Calculated properties

At the DFT (PBE) level, B2 Lu1 Os3 (P6/mmm) shows a bulk modulus B0 of 263 GPa.
At the r2SCAN meta-GGA level, defect pyrochlore CsTaTeO6 (Imma) shows a theoretical energy gap of 3.0 eV.
According to r2SCAN meta-GGA, In1 Na4 Ni3 O8 (C2/m) has a ρ_calc of 5.08 g/cm^3, a signed distance to the hull of all other phases (positive above) of 63 meV per atom, a cohesion energy of 4.17 eV per atom and a density of states at the Fermi energy of 0.28 per eV per atom.
According to r²SCAN+U, cesium chromium trichloride (C2/c) has a net spin moment of 0.0 μ_B/atom.
According to DFT (PBE), CrSeF (Cm) has a max. atomic moment of 2.84 Bohr magnetons, a μ0M of 0.66 T and an energy of the lowest non-ferromagnetic order relative to the ferromagnetic state of 47.9 meV per magnetic atom.
According to DFT (PBE), B1 Co1 Cr1 (Fmmm) has a max. atomic moment of 0.80 Bohr magnetons, a μ0M of 0.41 T, an abs((N_↑ − N_↓)/(N_↑ + N_↓)) at EF of 1 % and an energy of the lowest non-ferromagnetic order relative to the ferromagnetic state of 18 meV per magnetic atom.
According to DFT (PBE), Au1 Cs3 Pd1 (Pnma) has a ρ_calc of 4.33 g/cm^3, a signed distance to the hull of all other phases (positive above) of 53 meV per atom and a cohesion energy of 1.86 eV per atom.
According to r2SCAN meta-GGA, Ra2MnReO6 (R-3m) has a max. atomic moment of 4.12 Bohr magnetons, a μ0M of 0.16 T and an abs((N_↑ − N_↓)/(N_↑ + N_↓)) at EF of 100 %.